gas-phase reaction La(OtBu)3 → La(OtBu)2 + OtBu | CCSD(T)//PBE0-D3(BJ) (remark: not checked against measurements) | bond dissociation energy at 298 K (as an enthalpy) 457.1 kJ mol⁻¹
the gas-phase reaction MoCl3(OiPr)2 → MoCl2(OiPr)2 + Cl | r2SCAN-D4//PBE0-D3(BJ) | bond dissociation energy at 298 K (as an enthalpy) 298.6 kJ mol⁻¹
the gas-phase reaction AlMe2(OiPr) → AlMe2 + OiPr | CCSD(T)//PBE0-D3(BJ) (remark: not checked against measurements) | bond dissociation energy at 298 K (as an enthalpy) 501.3 kJ mol⁻¹
the gas-phase reaction La(SiH3)Cl2 → LaCl2 + SiH3 | ωB97M(2)//PBE0-D3(BJ) (remark: not checked against measurements) | bond dissociation energy at 298 K (as an enthalpy) 228.6 kJ mol⁻¹